Computed values

r²SCAN with semicore states gives an In atom (bonded to 6 O at 2.14 to 2.38 Å) in InGaZnO₄ in the amorphous state (defect-free, melt-quenched sample 5) (remark: such values missed their lab check, which had only other elements; a learned potential made the glass; the sign means little, as η is near 1) a nuclear quadrupole interaction constant C_Q(¹¹⁵In) of 170 MHz.